Task: estimate the HSE06+D3 result for a 2D form of BiFS [P3m1] (1-layer slab).
Answer: calculated smallest direct gap 2.998 eV

Q: What does DFT-r2SCAN give for Co5MnPt4 [P4/m] (remark: doubtful: it includes the strain energy of another functional's geometry)?
A: The formation energy is -0.13 eV per atom.

Q: What does PBEsol+DMFT give for C3OTi4 [Pm-3m]?
A: The largest lasting moment of a d shell in the paramagnet is 0.065 μB, the largest instantaneous moment of a d shell is 1.463 μB and the mass enhancement of the quasiparticles is 1.113.

Q: What does DFT (LDA) give for S2SiSnY4 [I-4m2]?
A: The density of states within about 0.4 eV of the Fermi level is 0.291 states/eV per atom.